chalcopyrite CuBSe<sub>2</sub>; r2SCAN; largest principal value of the r2SCAN BTE lattice thermal conductivity tensor at 300 K 7.93 W/m-K; increase in κ<sub>L</sub> from natural abundance to isotopically pure at 300 K in r2SCAN 3.6 %
GaGeO<sub>3</sub> (No. 162); a photodiode's simulation (drift-diffusion, with HSE06's gap and AMSET on r2SCAN's bands); bandwidth (BW) as a photodiode 9.76 GHz; bandwidth-efficiency product 9.76 GHz; photodiode saturation current density 525.5 A/cm²; quantum efficiency at a wavelength of 193 nm 100 %
AgOF (No. 2), (11-4) surface plane; r2SCAN; surface energy γ 0.24 J m⁻²
Sc<sub>2</sub>TiO<sub>5</sub> (No. 63), temperature: 900, bands: hse06, carriers: holes, doping: 19; strained cells' levels (r2SCAN, without spin-orbit coupling); hole deformation potential 1.6 eV
BiPtS (P213); r2SCAN; calculated VBM–CBM gap 0.00 eV
double perovskite Ba<sub>2</sub>NiMoO<sub>6</sub>; r2SCAN+U; calculated density 6.64 g/cm³; signed distance to the hull of all other phases (positive above) -23 meV per atom
SrRh<sub>2</sub>P<sub>2</sub> (No. 139); r2SCAN; modulus of rigidity (G) 41 GPa; Young's modulus (Y) 108 GPa
Bi<sub>4</sub>Ti<sub>3</sub>O<sub>12</sub> (No. 7); r2SCANh; calculated smallest valence-to-conduction band separation at the same k-point 3.77 eV; calculated band gap including spin-orbit coupling 3.40 eV; calculated density 8.00 g/cm³; signed distance to the hull of all other phases (positive above) -14 meV per atom; vs experiment: Bi4Ti3O12 (phase not stated): band gap 3.1 eV, density 7.85 g/cm³ (298 K, orthorhombic crystals)